Calculated properties

[WC] Ni4MnGe3 in I4/mmm, no. 139 (remark: doubtful): electronic density of states near the Fermi level (within about 0.2 eV) = 1.185 states/eV per atom
[PET-OMat-S (machine-learned potential)] Si8C5Ge3 in Cm, no. 8, under uniaxial strain of +2.4% in the [001] direction: average volume per atom = 14 Å3/atom
[PET-OMat-S (machine-learned potential)] VRuSi in P-62m, no. 189: stiffness matrix element C44 = 89.48 GPa
[PBE+U] LiNiPtO4 in Pmc21, no. 26: total magnetic moment per atom = 0.1 μB/atom
[GFN1-xTB (tight binding)] zinc-blende Si0.5Ge0.5, ε_biax = +1.6% in the (001) plane, all other strains zero: strain energy Es = 6.047 meV atom⁻¹, mean in-plane normal stress in the tension-positive convention = 2.490 GPa
[DFT (PBE)] ordered Zr0.5Ti0.5H in Pm, no. 6, under biaxial strain of +1.5% in the (001) plane: average volume per atom = 12 Å3/atom
[MACE-MPA-0 (machine-learned potential)] Sn2BiNbO6 in P4/mmm, no. 123 (remark: without LO-TO splitting): highest phonon wavenumber at q = 0 (without LO–TO splitting) = 725 cm^-1
[WC] Ti2VCu3 in P3m1, no. 156: electronic density of states near the Fermi level (within about 0.2 eV) = 0.879 states/eV per atom
[HSE06@PBE] ordered Ga0.5Al0.5Sb in Cm, no. 8, under +2.25% shear between [100] and [010]: calculated energy band gap = 1.0 eV
[DFT (PBEsol)] HfZr2Ti3N6 in C2/m, no. 12, under biaxial strain of -1.5% in the (001) plane: electronic density of states near the Fermi level (within about 0.4 eV) = 0.405 states/eV per atom, strain energy Es = 9.209 meV atom⁻¹, mean in-plane normal stress in the tension-positive convention = -9.122 GPa
[DFT (PBE)] AuSb4 in Ccce, no. 68: calculated density = 8.254 g/cm3, mean nearest-neighbor separation = 2.842 angstrom, cell parameter a = 6.429 angstrom, lattice parameter b = 12.95 angstrom, cell parameter along the c axis = 6.614 angstrom, average Sb-site bond length (4 nearest neighbors) = 3.035 angstrom
[GFN1-xTB (tight binding)] MgZnGa4O8 in F-43m (remark: without LO-TO splitting): highest phonon wavenumber at q = 0 (without LO–TO splitting) = 523 cm^-1